{"compound": "bare (0001) face of ruthenium", "system": "reaction Hf(MeCp)2Me(OMe) → C14H19HfO* + H* (by C-H scission; Hf(MeCp)2Me(OMe) = methoxo(methyl)bis(methylcyclopentadienyl)hafnium) at a full inhibitor layer of trimethoxy(propyl)silane (bound by Si(nPr)(OMe)3 → SiC6H15O3* + ½ H2; 1.9 per nm²), 1.57 nm² cell", "method": "r2SCAN+rVV10", "length of the reacting C–H bond in the transition-state structure [Å]": 1.86, "length of the reacting H–Ru bond in the transition-state structure [Å]": 2.00, "length of the reacting C–Ru bond in the transition-state structure [Å]": 3.28}